Computed values

Crystal  Symmetry  System  Method  Result  measured
LiBF4  P3121  -  r²SCAN  formation energy -3.2 eV/atom  formation enthalpy = -1838.4 kJ/mol (298 K)
BaAu2SnS4  I222  free carriers (electrons)  HSE06 + spin-orbit coupling  highest power factor over relaxation time (with a coefficient of at least 100 microvolt per K, 300 K) 2.5 ×10¹⁰ W/(m K² s); highest power factor over relaxation time (with a coefficient of at least 100 microvolt per K, 600 K) 6.6 ×10¹⁰ W/(m K² s)  -